crystal & case & theory & remark & share of sites whose stable charge is 0 [%] & share of sites whose stable charge is +2 [%] \\
\hline
V_O defect in amorphous InGaZnO$_{4}$ with a low density of 4.75 g/cm³ & 27 sampled sites that can trap electrons, Fermi level at the conduction band minimum & HSE06 (relaxed in HSE06) & a learned potential made the glass; not checked against measurements & 81 & 19 \\